formula; space group; theory; formation energy from the elements [eV per atom]
NdPd3H4; Imm2; HSE06+D3; -0.56
AuSnF3; P3; r²SCAN+rVV10; -1.95
VSi(BO3)2; R-3; r²SCAN+U; -2.67
T′-neodymium cuprate; I4/mmm; r²SCAN+U; -2.90
Mn2HfSe4; P2/c; r²SCAN+rVV10; -1.16
MgVO3; Imma; r²SCAN+U; -2.71
CuMgOF2; Cc; DFT (r2SCAN); -2.37
zinc-blende platinum carbide; -; r²SCAN+rVV10; 0.91
Ba2TiSiO6; P-3m1; DFT (r2SCAN); -3.12
Ni15S32; R-3; DFT (r2SCAN); -0.41
LaAg3Sb2; Pmma; r²SCAN+rVV10; -0.54
La2Rh3C2; Cm; DFT (r2SCAN); -0.42
Ru2P2Se; P2_1/c; r²SCAN+rVV10; -0.58
CuRu2O6; Immm; r²SCAN+U; -1.04
Nb3N4; C2/m; DFT (r2SCAN); -1.16
magnesium orthovanadate; Cmce; DFT (r2SCAN); -2.84